Computed values

r2SCAN+rVV10 run on 6-atom In cluster on Ru(0001), with a full layer of H in fcc hollows, minimum-energy piled-up or vertical arrangement finished: minimum intra-cluster In-In bond length = 3.07 angstrom, shortest interatomic distance to H in the surface = 2.09 angstrom, Σq_Bader over the cluster atoms = 1.99 e, cluster net spin magnetic moment from Hirshfeld analysis = 0.0 Bohr magnetons, adhesion energy relative to the free cluster frozen in its supported geometry (positive = bound) = 7.76 eV
r2SCAN+rVV10 run on In_6 cluster on α-cristobalite SiO2(101) with 4.9 single silanols per nm², minimum-energy piled-up or vertical arrangement finished: minimum intra-cluster In-In bond length = 2.83 angstrom, shortest interatomic distance to H in the surface = 2.93 angstrom, Σq_Bader over the cluster atoms = 0.23 e, cluster net spin magnetic moment from Hirshfeld analysis = 0.0 Bohr magnetons, adhesion energy relative to the free cluster frozen in its supported geometry (positive = bound) = 0.92 eV
r2SCAN+rVV10 run on In_3 cluster on monolayer MoS2, minimum-energy piled-up or vertical arrangement (remark: the heaped form may be barely stable, or a saddle) finished: minimum intra-cluster In-In bond length = 2.96 angstrom, shortest interatomic distance to S in the surface = 2.80 angstrom, Σq_Bader over the cluster atoms = 0.67 e, cluster net spin magnetic moment from Hirshfeld analysis = 1.9 Bohr magnetons, adhesion energy relative to the free cluster frozen in its supported geometry (positive = bound) = 1.10 eV
r2SCAN+rVV10 run on In_4 cluster on monolayer WSe2, minimum-energy piled-up or vertical arrangement finished: minimum intra-cluster In-In bond length = 2.73 angstrom, shortest interatomic distance to Se in the surface = 2.98 angstrom, Σq_Bader over the cluster atoms = 0.50 e, cluster net spin magnetic moment from Hirshfeld analysis = 0.0 Bohr magnetons, adhesion energy relative to the free cluster frozen in its supported geometry (positive = bound) = 1.39 eV
r2SCAN+rVV10 run on cluster of 5 In atoms on Ta(110), minimum-energy piled-up or vertical arrangement finished: minimum intra-cluster In-In bond length = 2.90 angstrom, shortest interatomic distance to Ta in the surface = 2.79 angstrom, Σq_Bader over the cluster atoms = -0.76 e, cluster net spin magnetic moment from Hirshfeld analysis = 0.0 Bohr magnetons, adhesion energy relative to the free cluster frozen in its supported geometry (positive = bound) = 9.55 eV